Calculated properties

With r²SCAN+rVV10, we obtain for the reaction MoO2Cl2 → MoO2Cl* + Cl* at a full inhibitor layer of butylphosphonic acid (bound by BuPO3H2 → PC4H10O3* + ½ H2; 5.6 per nm²), less one molecule per cell, on TiN (100), bare (in-plane cell area 1.78 nm²) (remark: not checked against measurements; the adsorbed precursor is ionized, so this holds only at about one per cell) an activation barrier relative to the adsorbed state of 0.86 eV.

Calculations on the reaction CoCp2 → C10H9Co* + H* (by C-H scission; CoCp2 = bis(cyclopentadienyl)cobalt) on Cu2O(100) slab with 5.6 bridge-bonded OH per nm² (native Cu oxide model) (1.43 nm² periodic slab, gas held at 10 Pa) with transition-state theory on optB88-vdW//r²SCAN+rVV10 (remark: r2SCAN+rVV10 missed its lab check on sticking probabilities; a higher saddle may lie on the way; with estimated vibrations) yield a log10(k/s⁻¹) from the adsorbed state at 250 °C of 0.4.

With ωB97X-D3(BJ), we obtain for gaseous Se(OMe) (name: methoxoselenium) a Se–O distance of 1.760 Å.

Calculations on a defect pair of As substituting for Si and a vacant C site in 4H-SiC (P6_3mc) (4H polytype, charge +2, spin 1/2, on the hexagonal site of C and the hexagonal site of Si, about C3v symmetry, nucleus: As with 3 C at 1.95 Å, part of the defect and with the most spin) with PBEsol on HSE06 geometries (remark: the isotropic part lacks core polarization; in a test radical the isotropic part was over 25% off the all-electron value) yield an A_iso(⁷⁵As) of 1076 MHz and a b(⁷⁵As) (anisotropic hf term, A∥ = a + 2b) of 76.6 MHz.

With r²SCAN+rVV10//rev-vdW-DF2, we obtain for Ru–CH2CHCHCH2 bond cleavage in adsorbed Ru(CH2CHCHCH2), giving Ru* + CH2CHCHCH2*, on Ru(10-11) (remark: the same calculation in rev-vdW-DF2 missed its lab check) an Ea from the adsorbed reactant of 0.33 eV.

With HISS, we obtain for Ta in an interstitial position in monoclinic HfO2 (net spin moment: 1 μB for charge -2, 0 μB for charge -3) (remark: one charge is never the lowest (negative U); such values missed their lab check) a relaxation energy in charge state -2, from the equilibrium geometry of charge state -3 of 0.74 eV, a HR factor, q = -2, starting at the q = -3 geometry of 32, an effective vibrational quantum ħΩ at charge -2 along the generalized coordinate Q between charge states -2 and -3 of 16 meV, a relaxation energy in charge state -3, from the equilibrium geometry of charge state -2 of 0.99 eV, a HR factor, q = -3, starting at the q = -2 geometry of 45 and an effective vibrational quantum ħΩ at charge -3 along the generalized coordinate Q between charge states -2 and -3 of 17 meV.

With DD-r²SCAN, we obtain for Hg on Si's site in α-quartz SiO2 (P3221) (net spin 0 μB at charge 0 and 1 μB at charge -1, in a metastable form at charge -1) (remark: a lower electronic state was found; one vibration describes it poorly; such values missed their lab check) a HR factor, q = 0, starting at the q = -1 geometry of 66, an effective vibrational quantum ħΩ at charge 0 along the generalized coordinate Q between charge states 0 and -1 of 57 meV, a HR factor, q = -1, starting at the q = 0 geometry of 300 and an effective vibrational quantum ħΩ at charge -1 along the generalized coordinate Q between charge states 0 and -1 of 17 meV.

With r2SCAN meta-GGA, we obtain for a Zn atom (bonded to 4 O; 3.79 Å from the defect) at interstitial H (charge -1; as a hydroxyl; nearest metals Zn at 2.3 Å, Zn at 2.3 Å, In at 2.5 Å, Zn at 2.6 Å and Zn at 2.6 Å) in amorphous oxide of In and Zn in the atomic ratio 1:5 (remark: such values missed their lab check; a learned potential made the glass; it may ionize in a larger cell; metals trap two of the electrons, and in HSE06 such forms are almost never as stable as charge +1; includes a lasting rearrangement of the glass) a ⁶⁷Zn quadrupole coupling C_Q (eQV_zz/h) of 13.7 MHz and an asymmetry ηQ of the quadrupole coupling tensor of 0.35.

Calculations on a Ga atom (with a share of the trapped electrons; neighbours O at 1.88, 1.90 and 1.91 Å; nearest metal In at 2.66 Å; 3.06 Å from the defect) at interstitial H (charge -1; as a hydroxyl; nearest metals Ga at 2.4 Å, Zn at 2.5 Å, Zn at 2.9 Å, Zn at 2.9 Å and Ga at 3.1 Å) in a-InGaZnO4 model prepared by cooling at 3 K/ps with r2SCAN meta-GGA (remark: such values missed their lab check; a learned potential made the glass; metals trap two of the electrons, and in HSE06 such forms are almost never as stable as charge +1) yield a C_Q(⁷¹Ga) of 28.5 MHz and an asymmetry ηQ of the quadrupole coupling tensor of 0.07.

Calculations on interstitial N in β-Si3N4 (P63/m) (net spin 0 μB at charge +1 and 1 μB at charge 0) with r2SCAN meta-GGA (remark: such energies were too low in their lab check) yield a vertical emission energy for radiative electron capture at charge state +1 of 3.38 eV and a Franck-Condon photoionization energy for hole release from charge +1 of 1.60 eV.

Calculations on gaseous Bi(SiH3)3 (name: tris(silyl)bismuth) with ωB97M-V//ωB97X-D3(BJ) yield a cation relaxation energy (E_relaxed − E_neutral geometry) of -1.07 eV.

With rev-vdW-DF2//r²SCAN+rVV10, we obtain for the etch reaction LaF3(s) + Hdmae(g) → LaF2(dmae)(g) + HF(g) (dmae = 2-dimethylaminoethoxide) of periodic bulk crystal of LaF3 (P-3c1) (remark: only r2SCAN+rVV10 has a lab check's verdict) an overall ΔE per removed atom of 3.96 eV.

Calculations on the aqueous cleavage of the Si-O bond of Si(OH)2F-OSi(OH)3 (a cluster model of SiO2) by acid hydrolysis with H3O⁺ (3 further explicit waters, etchant at 1 mol/L, associative path) with ωB97M-V/SMD//B3LYP-D4 (remark: this method missed its lab check; probably too high, as the hydronium must stay beside the bond) yield a G(reactant complex) − G(separated reactants) at 25 °C of 25.9 kJ/mol, a Gibbs energy of activation Δ‡G for TS1 measured from the isolated reactants (formation of the Si-O bond, 25 °C) of 63.6 kJ/mol, a Gibbs energy change from the separated reactants to the first intermediate (adduct) at 25 °C of 57.0 kJ/mol, a G_rel of intermediate 2 (adduct, 25 °C, reference: reactants at infinite separation) of 80.8 kJ/mol, a relative free energy ΔG of the adduct INT3 at 25 °C with the separated reactants as reference of 77.6 kJ/mol and a Gibbs energy ΔG of the post-reactive complex relative to the reactants at infinite separation (25 °C) of 51.7 kJ/mol.

Calculations on Be/O co-substituted B1-Al0.67Sc0.33N (Be on 2.08% of cation sites, O on 2.08% of anion sites) (cell and ions relaxed to zero stress, single Al31Sc16BeN47O SQS cell) with HSE06 on r²SCAN+rVV10 geometries (remark: the same calculation in r2SCAN+rVV10 missed its lab check) yield a total energy relative to the wurtzite structure of 116.8 meV per formula unit.

With HSE06 hybrid DFT, we obtain for interstitial H near the interface of SiO2 on the polar faces of 4H-SiC (0.3 Å into the amorphous SiO2 from interface 2, the C face, (000-1), of 4H-SiC against SiO2, bonded to 1 C + 1 Si at charge +1, bonded to 1 Si at charge -1) (remark: one site in one model; this method missed its lab check; includes rebonding) a total mass-weighted displacement, +1/0 of 6.9 amu^½ Å.

Calculations on interstitial fluorine in amorphous indium gallium zinc oxide (In:Ga:Zn = 1:1:4) (charge -1, as a fluoride ion, with F bonded to Zn at 2.06 Å, In at 2.16 Å, Zn at 2.48 Å) with r2SCAN meta-GGA (remark: a learned potential made the glass) yield an ω_max of the defect (harmonic, host fixed) of 356 cm^-1 and a Bader charge on that F atom of -0.80 e.

With HSE06 on r²SCAN geometries, we obtain for an In atom (bonded to 5 O; to 6 O without the defect; 2.35 Å from the defect) at an O vacancy (charge +2; the missing O was bonded to 2 In and 1 Zn; nearest metals Zn at 2.2 Å, In at 2.3 Å, In at 2.7 Å, Zn at 3.2 Å and In at 3.3 Å) in a-In–Ga–Zn–O with cation ratio In:Ga:Zn = 5:1:3 (remark: such values missed their lab check, which had only other elements; a learned potential made the glass) a ¹¹⁵In nuclear quadrupole coupling constant (C_Q) of 241 MHz.

Calculations on WCl3 (R-3) with rev-vdW-DF2 (remark: has imaginary modes; open d shells are described poorly without a U) yield a maximum phonon frequency without non-analytical term correction (NAC) of 361 cm^-1, a ZPE of 0.035 eV/atom and a molar vibrational entropy at 298 K (per mole of formula units) of 134.9 J/(mol K).

With detailed balance with unit sticking on r²SCAN+rVV10//rev-vdW-DF2, we obtain for WO2F adsorbed on Si-terminated tetragonal WSi2(112) (remark: the same calculation in rev-vdW-DF2 missed its lab check on binding energies) a lg(k_des/s⁻¹) at T = 200 °C of -34.4, a lg(k_des/s⁻¹) at T = 300 °C of -25.1 and a lg(k_des/s⁻¹) at T = 400 °C of -18.6.

Calculations on the first intermediate in the aqueous cleavage of the Si-N bond of Si(OH)2-NH in the ring Si(OH)2NH(SiH2NH)2 (a cluster model of silicon nitride) by acid hydrolysis with H3O⁺ (3 further explicit waters, etchant at 1 mol/L, associative path; at this point: adduct) with ωB97M-V/SMD//B3LYP-D4 yield a Si(central)–N(leaving) Wiberg index of 0.44, a partial charge on the central Si from IAO population analysis of 1.81 e and an intrinsic atomic orbital (IAO) charge of the departing nitrogen of -0.94 e.

With RPBE//rev-vdW-DF2, we obtain for cyclo-C(CHC)CHCHCHCHCH adsorbed on Mo(111) (remark: the same calculation in rev-vdW-DF2 missed its lab check) a formation energy with CH4(g) and H2(g) as reference states of 9.05 eV.

With ωB97M-V//ωB97X-D3(BJ), we obtain for gaseous Pd(CO)4 (name: tetracarbonylpalladium) (remark: not checked against measurements) a first vertical ionization energy of 8.86 eV, an IE_ad of 7.96 eV, an adiabatic EA (anion relaxes to weakly associated fragments) of 0.32 eV and a vertical detachment energy (VDE) of the anion as a loosely bound fragment complex of 0.84 eV.

With PBEsol ΔSCF on r²SCAN+rVV10 geometries, we obtain for a P atom (bonded to 3 C, and to Cu of the surface) of intact adsorbed PMe3 on bare Cu(111) (coverage 1.14 per nm²) (remark: its lab check passed, but had no case like this) a P 2p3/2 binding energy (referenced to the Fermi level, calibrated to one measured line) of 130.87 eV.

With scalar-relativistic r²SCAN, we obtain for an isolated system of one neutral helium atom and one neutral manganese atom (manganese projectile, helium target at rest, energies in the laboratory system, classical scattering by the repulsive branch of the lowest state identified) (remark: not checked against measurements) a Sn at 1473 eV of 223 eV Å², a Sn at 4418 eV of 315 eV Å², a Sn at 14726 eV of 411 eV Å² and a Sn at 44177 eV of 415 eV Å².

With ωB97M-V//ωB97X-D3(BJ), we obtain for the gas-phase dissociative electron attachment e⁻ + CF2I → CFI + F⁻ (remark: not checked against measurements) a reaction threshold energy from thermochemistry at 0 K of 0.81 eV.

Calculations on the reaction SiHCl3(g) → SiCl3* + H* (dissociative adsorption) at the two atoms of the upper terrace's last dimer (bare Si and bare Si) on clean Si(001)-2×1 with rebonded SB steps (4.73 nm² cell) with transition-state theory on rev-vdW-DF2//r²SCAN+rVV10 (remark: r2SCAN+rVV10 missed its lab check on barriers; the steps were kept buckled, though a level form with spins is lower in some methods) yield a log10 r (r in s⁻¹ per free site), from the gas phase at 1 Torr and 400 °C of 0.5, a log10 r (r in s⁻¹ per free site), from the gas phase at 1 Torr and 600 °C of 0.7, a log10 r (r in s⁻¹ per free site), from the gas phase at 1 Torr and 800 °C of 0.9, a log10 r (r in s⁻¹ per free site), from the gas phase at 1 Torr and 1000 °C of 1.1, a log₁₀ of the first-order rate constant for reaction from the adsorbed state, in s⁻¹, at 400 °C of 8.5 and a log₁₀ of the first-order rate constant for reaction from the adsorbed state, in s⁻¹, at 600 °C of 9.3.

With r²SCAN+rVV10, we obtain for pseudomorphic Zn on Mo(110) a lower principal misfit strain (positive if stretched) (against its own hcp (0001)) of -1.1 %, a higher principal misfit strain (positive if stretched) (against its own hcp (0001)) of 21.2 % and a coherency strain relative to bcc (110) with the same volume per atom (tensile positive) of 3.0 %.

Calculations on Si-Ge bond breaking by H2O, with assistance from NH3, in the water-solvated SiH2(GeH3)-GeH3 cluster model of SiGe (3 extra explicit H2O, [etchant] = 1 M, direct route, no adduct) with r²SCAN-D4/SMD//B3LYP-D4 (remark: this method missed its lab check; ωB97M-V's barriers for Ge and SiGe are far above those from measured etch rates) yield a largest free energy barrier at 25 °C measured from the reactants or any preceding minimum of 71.6 kJ/mol and a log10 k (Eyring, per bond, k in s⁻¹, 25 °C, 1 M etchant) of 0.3.

With LAK on r²SCAN geometries, we obtain for a Ga atom (bonded to 5 O; 2.77 Å from the defect) at interstitial H (charge -1; as H on metal; nearest metals In at 1.8 Å, In at 1.9 Å, Ga at 2.8 Å, Ga at 3.0 Å and Ga at 3.7 Å) in amorphous oxide of In and Ga in the atomic ratio 3:1 (remark: such values missed their lab check; a learned potential made the glass; usually not the lowest form at this charge) a C_Q(⁷¹Ga) of 16.9 MHz.

Calculations on Ga2O3 (C2/m) (β-gallia-type structure, axes b < c < a, β = 104°, in hydrostatic tension) with r2SCAN meta-GGA (remark: not checked against measurements; approximate; only a few wavevectors were tested) yield a Cauchy stress at the first lattice instability (elastic type) of 15.4 GPa and an average linear strain ΔL/L0 at the first loss of stability of 3.6 %.

Calculations on O-vacancy defect near the interface of an amorphous Al2O3 film on amorphous InGa3Zn2O8 (with the Fermi level at the a-InGa3Zn2O8 VBM and O2 molecules as reference state, 6.5 Å into a-InGa3Zn2O8 from interface 2, bonds to 1 gallium, 2 indium and 1 zinc) with HISS (remark: one site in one model; a nearby site is lower; a lower state of another sort isn't counted; not converged with the cell's size; a lower structure may be missing; not checked against measurements) yield an E_form(q = +2) of -2.18 eV.

Calculations on tetragonal P42/nmc ZrO2 co-doped with Sc on 3.12% of cation sites and F on 1.56% of anion sites (cell and ions relaxed to zero stress, single Zr31ScO63F SQS cell) with r²SCAN+rVV10 (remark: not checked against measurements) yield a mean electronic dielectric constant of 5.06.